Simulation summary

| Formula | Case | Theory | Average formation energy per adsorbate with respect to NH3 and H2 gases, 0.8 adsorbates/nm² [eV] | Average formation energy per adsorbate with respect to NH3 and H2 gases, 3.4 adsorbates/nm² [eV] | Average formation energy per adsorbate with respect to NH3 and H2 gases, 5.0 adsorbates/nm² [eV] | Average formation energy per adsorbate with respect to NH3 and H2 gases, 6.7 adsorbates/nm² [eV] | Average formation energy per adsorbate with respect to NH3 and H2 gases, 8.4 adsorbates/nm² [eV] | Average formation energy per adsorbate with respect to NH3 and H2 gases, 10.1 adsorbates/nm² [eV] |
|---|---|---|---|---|---|---|---|---|
| adsorbed NH on the (100) surface of iridium | in-plane cell area 1.19 nm² | RPBE//rev-vdW-DF2 | 0.27 | 0.29 | 0.47 | 0.56 | 0.61 | 0.67 |